## Cd<sub>2</sub>HgSSe<sub>2</sub> (P3m1, trigonal)
DFT (LDA) results
volume: 27 A^3/atom

## In<sub>2</sub>Ga<sub>4</sub>Te<sub>5</sub>Se (Cm, monoclinic), 2D form, layer number N = 1
HISS results
calculated smallest direct gap: 2.382 eV
hole eff. mass (directional harmonic avg.): 0.352 m_e

## magnesium lanthanum iron sulfide MgLa<sub>2</sub>FeS<sub>6</sub> (R-3, rhombohedral)
DFT-PBEsol results
magnetic moment: 0.2 Bohr magnetons per atom

## platinum silicide Pt<sub>2</sub>Si<sub>3</sub> (P6<sub>3</sub>/mmc, hexagonal)
DFT (LDA) results
DOS near E<sub>F</sub> (about ±0.4 eV): 0.286 states/eV per atom